| Compound | Symmetry | Case | Method | Remark | Result |
|---|---|---|---|---|---|
| zinc-blende indium phosphide | - | substitutional vanadium impurity at the In site, neutral, 2 unpaired electrons, 1e20 defects/cm³ | PBEsol (partly with r2SCAN force constants) + T-matrix and Boltzmann transport | the same calculation in r2SCAN missed its lab check; leaves out scattering by the defect's spin or reorientation | mean defect-induced phonon scattering rate at 0.5 THz 0.041 ns⁻¹; mean defect-induced phonon scattering rate at 1 THz 1.2 ns⁻¹; mean defect-induced phonon scattering rate at 1.5 THz 12 ns⁻¹; mean defect-induced phonon scattering rate at 2 THz 41 ns⁻¹; mean defect-induced phonon scattering rate at 3 THz 71 ns⁻¹ |
| beta-Si3N4 | P63/m | Ge on Si's site, neutral, 1e20 defects/cm³ | HSE06 (partly with r2SCAN force constants) + T-matrix and Boltzmann transport | the same calculation in r2SCAN missed its lab check; this method makes the pure crystal's conductivity far too high | mean defect-induced phonon scattering rate at 2 THz 0.48 ns⁻¹; mean defect-induced phonon scattering rate at 3 THz 5.4 ns⁻¹; mean defect-induced phonon scattering rate at 4 THz 18 ns⁻¹; mean defect-induced phonon scattering rate at 6 THz 150 ns⁻¹; mean defect-induced phonon scattering rate at 8 THz 100 ns⁻¹; mean defect-induced phonon scattering rate at 12 THz 89 ns⁻¹ |
| α-alumina | R-3c | vacancy on O's site, neutral, 1e20 defects/cm³ | PBEsol (partly with r2SCAN force constants) + T-matrix and Boltzmann transport | the same calculation in r2SCAN missed its lab check; a lower structure may have been missed; this charge state may not be the stable one | mean defect-induced phonon scattering rate at 2 THz 0.30 ns⁻¹; mean defect-induced phonon scattering rate at 3 THz 1.5 ns⁻¹; mean defect-induced phonon scattering rate at 4 THz 6.0 ns⁻¹; mean defect-induced phonon scattering rate at 6 THz 80 ns⁻¹; mean defect-induced phonon scattering rate at 8 THz 76 ns⁻¹; mean defect-induced phonon scattering rate at 12 THz 68 ns⁻¹ |
| 4H-silicon carbide | - | interstitial Li, 4H polytype, charge +1, no free-carrier scattering, 1e20 defects/cm³ | r2SCAN + T-matrix and Boltzmann transport | this method missed its lab check on dopants that give free carriers; the defect's scattering is probably a little low | mean defect-induced phonon scattering rate at 2 THz 0.038 ns⁻¹; mean defect-induced phonon scattering rate at 3 THz 0.18 ns⁻¹; mean defect-induced phonon scattering rate at 4 THz 0.56 ns⁻¹; mean defect-induced phonon scattering rate at 6 THz 3.0 ns⁻¹; mean defect-induced phonon scattering rate at 8 THz 17 ns⁻¹; mean defect-induced phonon scattering rate at 12 THz 63 ns⁻¹ |
| cubic boron nitride | - | interstitial O, charge -2, no free-carrier scattering, 1e20 defects/cm³ | HSE06 (partly with r2SCAN force constants) + T-matrix and Boltzmann transport | the same calculation in r2SCAN missed its lab check on dopants that give free carriers; the defect's scattering is probably a little low | mean defect-induced phonon scattering rate at 3 THz 0.89 ns⁻¹; mean defect-induced phonon scattering rate at 4 THz 3.0 ns⁻¹; mean defect-induced phonon scattering rate at 6 THz 18 ns⁻¹; mean defect-induced phonon scattering rate at 8 THz 81 ns⁻¹; mean defect-induced phonon scattering rate at 12 THz 250 ns⁻¹; mean defect-induced phonon scattering rate at 16 THz 230 ns⁻¹ |
| zinc-blende gallium arsenide | F-43m | substitutional Nb impurity at the Ga site, neutral, 2 unpaired electrons, 1e20 defects/cm³ | HSE06 (partly with r2SCAN force constants) + T-matrix and Boltzmann transport | the same calculation in r2SCAN missed its lab check; leaves out scattering by the defect's spin or reorientation; from a small supercell, whose images affect the defect strongly | mean defect-induced phonon scattering rate at 0.5 THz 0.029 ns⁻¹; mean defect-induced phonon scattering rate at 1 THz 0.58 ns⁻¹; mean defect-induced phonon scattering rate at 1.5 THz 4.8 ns⁻¹; mean defect-induced phonon scattering rate at 2 THz 58 ns⁻¹; mean defect-induced phonon scattering rate at 3 THz 30 ns⁻¹; mean defect-induced phonon scattering rate at 4 THz 2.6 ns⁻¹ |
| wurtzite ZnO | P63mc | interstitial H, charge +1, no free-carrier scattering, 1e20 defects/cm³ | r2SCAN + T-matrix and Boltzmann transport | this method missed its lab check on dopants that give free carriers; the defect's scattering is probably a little low; the longest shear waves are probably too slow; rough, as an atom is too loosely held to be harmonic | mean defect-induced phonon scattering rate at 0.5 THz 0.31 ns⁻¹; mean defect-induced phonon scattering rate at 1 THz 8.5 ns⁻¹ |
| α-germanium | - | interstitial Si, charge +2, no free-carrier scattering, 1e20 defects/cm³ | PBEsol (partly with r2SCAN force constants) + T-matrix and Boltzmann transport | the same calculation in r2SCAN missed its lab check on dopants that give free carriers; from a small supercell, whose images affect the defect strongly; the host's gap nearly or wholly closes in this functional | mean defect-induced phonon scattering rate at 0.5 THz 0.016 ns⁻¹; mean defect-induced phonon scattering rate at 1 THz 0.35 ns⁻¹; mean defect-induced phonon scattering rate at 1.5 THz 12 ns⁻¹; mean defect-induced phonon scattering rate at 2 THz 36 ns⁻¹; mean defect-induced phonon scattering rate at 3 THz 39 ns⁻¹; mean defect-induced phonon scattering rate at 4 THz 130 ns⁻¹ |
| indium gallium zinc oxide | R3m | substitutional Na impurity at the Ga site, ordered model, charge -2, no free-carrier scattering, 1e20 defects/cm³ | r2SCAN + T-matrix and Boltzmann transport | this method missed its lab check on dopants that give free carriers; the defect's scattering is probably a little low; the real, disordered material conducts heat much less well | mean defect-induced phonon scattering rate at 0.5 THz 0.026 ns⁻¹; mean defect-induced phonon scattering rate at 1 THz 0.38 ns⁻¹; mean defect-induced phonon scattering rate at 1.5 THz 1.9 ns⁻¹; mean defect-induced phonon scattering rate at 2 THz 11 ns⁻¹; mean defect-induced phonon scattering rate at 3 THz 47 ns⁻¹; mean defect-induced phonon scattering rate at 4 THz 44 ns⁻¹ |
| cubic boron arsenide | F-43m | substitutional Sn impurity at the As site, charge -1, no free-carrier scattering, 1e20 defects/cm³ | HSE06 (partly with r2SCAN force constants) + T-matrix and Boltzmann transport | the same calculation in r2SCAN missed its lab check on dopants that give free carriers | mean defect-induced phonon scattering rate at 1.5 THz 0.12 ns⁻¹; mean defect-induced phonon scattering rate at 2 THz 0.47 ns⁻¹; mean defect-induced phonon scattering rate at 3 THz 6.1 ns⁻¹; mean defect-induced phonon scattering rate at 4 THz 84 ns⁻¹; mean defect-induced phonon scattering rate at 6 THz 43 ns⁻¹; mean defect-induced phonon scattering rate at 8 THz 29 ns⁻¹ |
| zinc-blende aluminum phosphide | F-43m | substitutional As impurity at the P site, neutral, 1e20 defects/cm³ | r2SCAN + T-matrix and Boltzmann transport | this method missed its lab check | mean defect-induced phonon scattering rate at 1 THz 0.10 ns⁻¹; mean defect-induced phonon scattering rate at 1.5 THz 0.65 ns⁻¹; mean defect-induced phonon scattering rate at 2 THz 3.1 ns⁻¹; mean defect-induced phonon scattering rate at 3 THz 68 ns⁻¹; mean defect-induced phonon scattering rate at 4 THz 71 ns⁻¹; mean defect-induced phonon scattering rate at 6 THz 40 ns⁻¹ |
| cubic boron phosphide | - | substitutional As impurity at the P site, neutral, 1e20 defects/cm³ | r2SCAN + T-matrix and Boltzmann transport | this method missed its lab check | mean defect-induced phonon scattering rate at 1.5 THz 0.076 ns⁻¹; mean defect-induced phonon scattering rate at 2 THz 0.26 ns⁻¹; mean defect-induced phonon scattering rate at 3 THz 1.8 ns⁻¹; mean defect-induced phonon scattering rate at 4 THz 9.7 ns⁻¹; mean defect-induced phonon scattering rate at 6 THz 210 ns⁻¹; mean defect-induced phonon scattering rate at 8 THz 86 ns⁻¹ |
| C | Fd-3m | In on C's site, charge -1, no free-carrier scattering, 1e20 defects/cm³ | HSE06 (partly with r2SCAN force constants) + T-matrix and Boltzmann transport | the same calculation in r2SCAN missed its lab check on dopants that give free carriers; from a small supercell, whose images affect the defect strongly | mean defect-induced phonon scattering rate at 4 THz 9.0 ns⁻¹; mean defect-induced phonon scattering rate at 6 THz 990 ns⁻¹; mean defect-induced phonon scattering rate at 8 THz 140 ns⁻¹; mean defect-induced phonon scattering rate at 12 THz 62 ns⁻¹; mean defect-induced phonon scattering rate at 16 THz 110 ns⁻¹; mean defect-induced phonon scattering rate at 24 THz 120 ns⁻¹ |
| AlSb | F-43m | As on Sb's site, neutral, 1e20 defects/cm³ | r2SCAN + T-matrix and Boltzmann transport | this method missed its lab check | mean defect-induced phonon scattering rate at 0.5 THz 0.013 ns⁻¹; mean defect-induced phonon scattering rate at 1 THz 0.26 ns⁻¹; mean defect-induced phonon scattering rate at 1.5 THz 2.6 ns⁻¹; mean defect-induced phonon scattering rate at 2 THz 15 ns⁻¹; mean defect-induced phonon scattering rate at 3 THz 61 ns⁻¹ |
| rutile GeO2 | P42/mnm | S on O's site, neutral, 1e20 defects/cm³ | r2SCAN + T-matrix and Boltzmann transport | this method missed its lab check | mean defect-induced phonon scattering rate at 1.5 THz 0.88 ns⁻¹; mean defect-induced phonon scattering rate at 2 THz 3.6 ns⁻¹; mean defect-induced phonon scattering rate at 3 THz 110 ns⁻¹; mean defect-induced phonon scattering rate at 4 THz 27 ns⁻¹; mean defect-induced phonon scattering rate at 6 THz 72 ns⁻¹; mean defect-induced phonon scattering rate at 8 THz 54 ns⁻¹ |
| c-indium oxide | - | substitutional Sn impurity at the In site, S6-symmetric In site, charge +1, no free-carrier scattering, 1e20 defects/cm³ | HSE06 (partly with r2SCAN force constants) + T-matrix and Boltzmann transport | the same calculation in r2SCAN missed its lab check on dopants that give free carriers; the defect's scattering is probably a little low | mean defect-induced phonon scattering rate at 0.5 THz 0.0016 ns⁻¹; mean defect-induced phonon scattering rate at 1 THz 0.024 ns⁻¹; mean defect-induced phonon scattering rate at 1.5 THz 0.13 ns⁻¹; mean defect-induced phonon scattering rate at 2 THz 0.43 ns⁻¹; mean defect-induced phonon scattering rate at 3 THz 4.5 ns⁻¹; mean defect-induced phonon scattering rate at 4 THz 14 ns⁻¹ |
| magnesium oxide | Fm-3m | substitutional Ge impurity at the Mg site, charge +2, no free-carrier scattering, 1e20 defects/cm³ | HSE06 (partly with r2SCAN force constants) + T-matrix and Boltzmann transport | the same calculation in r2SCAN missed its lab check on dopants that give free carriers; the defect's scattering is probably a little low | mean defect-induced phonon scattering rate at 2 THz 0.57 ns⁻¹; mean defect-induced phonon scattering rate at 3 THz 3.4 ns⁻¹; mean defect-induced phonon scattering rate at 4 THz 17 ns⁻¹; mean defect-induced phonon scattering rate at 6 THz 170 ns⁻¹; mean defect-induced phonon scattering rate at 8 THz 110 ns⁻¹; mean defect-induced phonon scattering rate at 12 THz 140 ns⁻¹ |
| monoclinic gallium oxide | - | substitutional Sb impurity at the Ga site, octahedral Ga site, charge +2, no free-carrier scattering, 1e20 defects/cm³ | r2SCAN + T-matrix and Boltzmann transport | this method missed its lab check on dopants that give free carriers; the defect's scattering is probably a little low; the longest shear waves are probably too slow | mean defect-induced phonon scattering rate at 1 THz 0.17 ns⁻¹ |
| zinc-blende gallium phosphide | - | substitutional C impurity at the Ga site, charge +1, no free-carrier scattering, 1e20 defects/cm³ | r2SCAN + T-matrix and Boltzmann transport | this method missed its lab check on dopants that give free carriers; the defect's scattering is probably a little low | mean defect-induced phonon scattering rate at 0.5 THz 0.0091 ns⁻¹; mean defect-induced phonon scattering rate at 1 THz 0.16 ns⁻¹; mean defect-induced phonon scattering rate at 1.5 THz 1.0 ns⁻¹; mean defect-induced phonon scattering rate at 2 THz 4.6 ns⁻¹; mean defect-induced phonon scattering rate at 3 THz 35 ns⁻¹ |
| zinc-blende GaSb | F-43m | B on Ga's site, neutral, 1e20 defects/cm³ | PBEsol (partly with r2SCAN force constants) + T-matrix and Boltzmann transport | the same calculation in r2SCAN missed its lab check; the host's gap nearly or wholly closes in this functional | mean defect-induced phonon scattering rate at 0.5 THz 0.052 ns⁻¹; mean defect-induced phonon scattering rate at 1 THz 1.5 ns⁻¹; mean defect-induced phonon scattering rate at 1.5 THz 24 ns⁻¹; mean defect-induced phonon scattering rate at 2 THz 63 ns⁻¹; mean defect-induced phonon scattering rate at 3 THz 7.4 ns⁻¹ |
| zinc-blende GeSi | F-43m | substitutional Hf impurity at the Si site, ordered model, neutral, 1e20 defects/cm³ | HSE06 (partly with r2SCAN force constants) + T-matrix and Boltzmann transport | the same calculation in r2SCAN missed its lab check; from a small supercell, whose images affect the defect strongly; the real, disordered material conducts heat much less well | mean defect-induced phonon scattering rate at 0.5 THz 0.11 ns⁻¹; mean defect-induced phonon scattering rate at 1 THz 2.9 ns⁻¹; mean defect-induced phonon scattering rate at 1.5 THz 160 ns⁻¹; mean defect-induced phonon scattering rate at 2 THz 110 ns⁻¹; mean defect-induced phonon scattering rate at 3 THz 150 ns⁻¹; mean defect-induced phonon scattering rate at 4 THz 94 ns⁻¹ |
| baddeleyite (zirconia) | - | substitutional C impurity at the Zr site, neutral, C relaxed off the site, like an interstitial beside a vacancy, 1e20 defects/cm³ | PBEsol (partly with r2SCAN force constants) + T-matrix and Boltzmann transport | the same calculation in r2SCAN missed its lab check; the host's anharmonic force constants fit less well than usual | mean defect-induced phonon scattering rate at 1.5 THz 8.8 ns⁻¹; mean defect-induced phonon scattering rate at 2 THz 29 ns⁻¹; mean defect-induced phonon scattering rate at 3 THz 130 ns⁻¹; mean defect-induced phonon scattering rate at 4 THz 160 ns⁻¹; mean defect-induced phonon scattering rate at 6 THz 220 ns⁻¹; mean defect-induced phonon scattering rate at 8 THz 210 ns⁻¹ |
| wurtzite aluminum nitride | P6_3mc | substitutional S impurity at the N site, charge +1, no free-carrier scattering, 1e20 defects/cm³ | PBEsol (partly with r2SCAN force constants) + T-matrix and Boltzmann transport | the same calculation in r2SCAN missed its lab check on dopants that give free carriers; the defect's scattering is probably a little low | mean defect-induced phonon scattering rate at 2 THz 0.27 ns⁻¹; mean defect-induced phonon scattering rate at 3 THz 2.2 ns⁻¹; mean defect-induced phonon scattering rate at 4 THz 19 ns⁻¹; mean defect-induced phonon scattering rate at 6 THz 140 ns⁻¹; mean defect-induced phonon scattering rate at 8 THz 99 ns⁻¹; mean defect-induced phonon scattering rate at 12 THz 75 ns⁻¹ |
| zinc-blende aluminum arsenide | F-43m | substitutional B impurity at the Al site, neutral, 1e20 defects/cm³ | r2SCAN + T-matrix and Boltzmann transport | this method missed its lab check | mean defect-induced phonon scattering rate at 0.5 THz 0.0068 ns⁻¹; mean defect-induced phonon scattering rate at 1 THz 0.12 ns⁻¹; mean defect-induced phonon scattering rate at 1.5 THz 0.87 ns⁻¹; mean defect-induced phonon scattering rate at 2 THz 4.4 ns⁻¹; mean defect-induced phonon scattering rate at 3 THz 41 ns⁻¹; mean defect-induced phonon scattering rate at 4 THz 76 ns⁻¹ |